We ran ωB97M-V/SMD//B3LYP-D4 on the first transition structure for solution-phase (water) scission of the Zr–N linkage of ZrF3–NHZr(OH)3, a cluster model of an oxidised zirconium nitride surface, by HCl (3 further explicit waters, etchant at 1 mol/L, its parts already together, a path on which the metal first binds the new group; at this point: Zr-Cl forms) and found that its Zr-Cl Wiberg bond order (forming bond) is 0.13.